Calculated properties

Ga6As5Sb (No. 25), Si on the As site (site 2 of 3), 1 of 20 replaced | DFT-r2SCAN (remark: doubtful) | substitution energy E_sub 1.3 eV
Pd2Au6Al, slab model of the (100) surface, ≈14-Å-thick layer with the outermost Au substituted by Ag, indices in the ordered crystal's lattice basis | DFT-r2SCAN | DOS within ~0.2 eV of E_F 0.314 states/eV per atom
Hf2GaAs3 (No. 115), Hg on the Ga site, 1 of 8 replaced | DFT-r2SCAN | DOS within ~0.4 eV of E_F 0.333 states/eV per atom
B19 NbPt | PBEsol+DMFT | maximum dynamically screened moment of a d shell in the paramagnetic state 0.172 Bohr magnetons | largest equal-time local magnetic moment of any d shell 1.742 Bohr magnetons | mass enhancement m*/m 1.124
CuAg3Ge4P4S4 (No. 160) | DFT-HSE06 (remark: doubtful) | calculated band gap E_g 0.5 eV
RhPt2Al3(110) surface (No. 123), 10.3-Å-thick slab | DFT-PBEsol | E_vac − E_F 4.9 eV
RhCo (No. 123) | BEEF-vdW | volume 13 Å³/atom
WC-type NbN (P-6m2), Ge substituting for Nb, 1 in 18 | r2SCAN+SOC | DOS within ~0.4 eV of E_F 0.227 states/eV per atom
InGeI3(110) surface (No. 63), 4.1-Å-thick slab | DFT-HSE06 | slab thickness between the outermost nuclei 3.061 Å
Ta2Ni3 (P4/nmm), Nb substituting for Ta (10-fold site), 1 in 16 | MACE-MPA-0 (machine-learned potential) | substitution energy E_sub 0.2 eV
InSnSe3 (No. 162) | mBEEF | calculated minimum direct band gap 1.109 eV
Pt4Cu(101) surface (No. 87), 9.8-Å-thick slab | r2SCAN+rVV10 | E_vac − E_F 5.2 eV
Ca2Pt7CuP3 (No. 119), neutral Ca monovacancy, 26-atom supercell, referenced to the pure elements | DFT-HSE06 (remark: doubtful: it includes the strain energy of another functional's geometry) | ΔE_f 4.1 eV
Cs5H4Br (C2/m), (010) surface, 9.1 Å film | DFT-HSE06 | E_vac − E_CBM 0.7 eV
SnN2 (Pa-3), (001) surface, 12.7 Å film | optB86b-vdW | E_vac − E_CBM 4.0 eV
HoCoIn5 (No. 123) | DFT-r2SCAN | DOS within ~0.4 eV of E_F 0.751 states/eV per atom | DOS spin polarization near E_F -51.12 % | largest local spin magnetic moment μ_spin 3.494 Bohr magnetons
Mg4ZnGa(110) surface (No. 123), 11.5-Å-thick slab | DFT-r2SCAN (remark: doubtful) | DOS within ~0.2 eV of E_F 0.410 states/eV per atom
MoVSe2Te2 (No. 187) | r2SCAN+D3(BJ) | DOS within ~0.4 eV of E_F 0.405 states/eV per atom | DOS spin polarization near E_F 20.93 % | largest local spin magnetic moment μ_spin 1.268 Bohr magnetons
LuO2 (C2/m), (010) surface, 7.1 Å film | optB88-vdW | ionization energy 4.5 eV
ZrTaCo3Ni (No. 160) | DFT-PBEsol | volume 13 Å³/atom
CaAl2O4 (P21/m), (010) surface, 9.4 Å film | DFT-PBEsol | E_vac − E_CBM 1.4 eV
Rb2ReBr6 (No. 225) | r2SCAN+rVV10 (remark: not the ground state) | largest local spin magnetic moment μ_spin 2.203 Bohr magnetons
NbIr2 (No. 141) | OFR2 | ΔH_f -0.6 eV per atom
ZrSbSe (Immm), (100) surface, 5.6 Å film | DFT (LDA) (remark: doubtful) | DOS within ~0.2 eV of E_F 0.432 states/eV per atom